Simulation summary

r²SCAN+rVV10 predicts that a P4mm PbTiO3(001) ferroelectric capacitor with SrO-terminated SrRuO3(001) top and bottom electrodes in short circuit (TiO2-terminated film of 25 cation planes, cubic perovskite SrRuO3 electrodes coherently strained to the film, sharp interfaces, monodomain) (remark: not checked against measurements) has an out-of-plane strain at the film center relative to bulk with the same in-plane lattice parameters of -3.2 % and a mean out-of-plane polar cation–anion off-centring in the bulk material of 0.41 Å.

r²SCAN+rVV10 predicts that a shorted TiN/PbTiO3/TiN ferroelectric capacitor (tetragonal P4mm film, all layers (001)-oriented) (17 cation planes thick, ending in TiO2, rock-salt TiN strained to fit the film, abrupt single-domain model) (remark: not checked against measurements; the electrode is strained by up to 8.1%) has an out-of-plane strain at the film center relative to bulk with the same in-plane lattice parameters of -1.5 %.

r²SCAN+rVV10 gives a shorted MIM structure with ruthenium-terminated RuAl(001) plates and a (001)-oriented P4mm BaTiO3 insulator (abrupt interfaces, CsCl-type RuAl strained to match a single-domain, TiO2-terminated film of 17 cation planes) (remark: not checked against measurements; the electrode is strained by up to 5.9%) an out-of-plane strain at the film center relative to bulk with the same in-plane lattice parameters of -0.6 %.

r²SCAN+rVV10 predicts that a shorted capacitor of tetragonal (P4mm) PbTiO3 (001) between Pd(001) electrodes (17 cation planes thick, ending in TiO2, fcc Pd strained to fit the film, abrupt single-domain model) (remark: not checked against measurements) has an out-of-plane strain at the film center relative to bulk with the same in-plane lattice parameters of -2.0 % and a mean out-of-plane polar cation–anion off-centring in the bulk material of 0.41 Å.

r²SCAN+rVV10 predicts that a tetragonal P4mm PbTiO3(001) ferroelectric capacitor with Ir(001) electrodes under short-circuit boundary conditions (17 cation planes thick, ending in TiO2, fcc Ir strained to fit the film, abrupt single-domain model) (remark: not checked against measurements) has an out-of-plane strain at the film center relative to bulk with the same in-plane lattice parameters of -1.7 % and a mean out-of-plane polar cation–anion off-centring in the bulk material of 0.41 Å.

r²SCAN+rVV10 gives a shorted capacitor of tetragonal (P4mm) BaTiO3 (001) between RuO2-ended SrRuO3(001) electrodes (17 cation planes thick, ending in BaO, cubic perovskite SrRuO3 strained to fit the film, abrupt single-domain model, with Ca in place of all the outermost cations at its top interface, polarized away from the top interface) (remark: not checked against measurements) an out-of-plane strain at the film center relative to bulk with the same in-plane lattice parameters of -0.9 % and a mean out-of-plane polar cation–anion off-centring in the bulk material of 0.14 Å.

r²SCAN+rVV10 gives a P4mm PbTiO3(001) ferroelectric capacitor with MoO2-terminated SrMoO3(001) top and bottom electrodes in short circuit (PbO-terminated film of 17 cation planes, cubic perovskite SrMoO3 electrodes coherently strained to the film, sharp interfaces, monodomain) (remark: not checked against measurements) an out-of-plane strain at the film center relative to bulk with the same in-plane lattice parameters of -2.4 % and a mean out-of-plane polar cation–anion off-centring in the bulk material of 0.41 Å.

r²SCAN+rVV10 predicts that a P4mm KNbO3(001) ferroelectric capacitor with SrO-terminated SrVO3(001) top and bottom electrodes in short circuit (NbO2-terminated film of 17 cation planes, cubic perovskite SrVO3 electrodes coherently strained to the film, sharp interfaces, monodomain) (remark: not checked against measurements) has an out-of-plane strain at the film center relative to bulk with the same in-plane lattice parameters of -0.7 % and a mean out-of-plane polar cation–anion off-centring in the bulk material of 0.14 Å.